Computed values

According to rev-vdW-DF2, NH3 adsorbed on the Ir(111) surface with 1.9 preadsorbed EtCp ligands per nm² (slab area 1.61 × 10⁻¹⁴ cm² per cell) has a smallest bond length between N of the adsorbate and Ir of the surface of 2.15 Å and an adsorbate N–H bond length of 1.03 Å.